{"formula": "(211)-oriented Ni12Fe17 surface", "sg": "I-43m", "xc": "r2SCAN", "surface energy per unit area [J/m^2]": 2.3}
{"formula": "(116)-oriented CuTa2 surface", "sg": "I4/mmm", "xc": "r2SCAN", "surface energy per unit area [J/m^2]": 2.5}
{"formula": "LiBa7W8O32", "sg": "I-4", "case": "(103) surface", "xc": "r2SCAN", "surface energy per unit area [J/m^2]": 0.5}
{"formula": "(121)-oriented Pt3Sc2Si5 surface", "sg": "Ibam", "xc": "r2SCAN", "surface energy per unit area [J/m^2]": 1.2}
{"formula": "(061)-oriented Zr3Hf6O surface", "sg": "Cmc2_1", "xc": "r2SCAN", "surface energy per unit area [J/m^2]": 1.9}
{"formula": "(201)-oriented Ni2YSi surface", "sg": "Pnma", "case": "spin-unpolarized", "xc": "r2SCAN", "surface energy per unit area [J/m^2]": 1.6}
{"formula": "(100)-oriented Al4ZnS7 surface", "sg": "Pmn2_1", "xc": "r2SCAN+rVV10", "surface energy per unit area [J/m^2]": 0.6}
{"formula": "(110)-oriented ReTi15S32 surface", "sg": "Cm", "xc": "r2SCAN", "remark": "may be polar", "surface energy per unit area [J/m^2]": 0.4}
{"formula": "(101)-oriented Fe7Ge surface", "sg": "I4/mmm", "xc": "r2SCAN", "surface energy per unit area [J/m^2]": 2.1}
{"formula": "Tb2MgGe2", "sg": "P4/mbm", "case": "(100) surface", "xc": "r2SCAN", "surface energy per unit area [J/m^2]": 1.3}
{"formula": "(211)-oriented WRh2O6 surface", "sg": "P4_2/mnm", "xc": "r2SCAN", "surface energy per unit area [J/m^2]": 1.6}
{"formula": "(110)-oriented ZnHg2O3 surface", "sg": "Cmc2_1", "xc": "r2SCAN", "surface energy per unit area [J/m^2]": 0.6}